Simulation summary

We ran PBEsol on HSE06 geometries on Hf_Y–F_O in C-type Y2O3 (charge -1, spin 1/2, on the Y site with 6 O at a mean 2.28 Å, about C1 symmetry, nucleus: Y with 6 O at 2.24 to 2.39 Å, 3.77 Å from the atom with the most spin) (remark: hardly checked against measurements for such a metal; the orbital term is left out, and may be large; the isotropic part lacks core polarization) and found that its ⁸⁹Y Fermi contact coupling a_iso is -27.7 MHz and its A_dip(⁸⁹Y) (A∥ = A_iso + 2A_dip) is -2.85 MHz.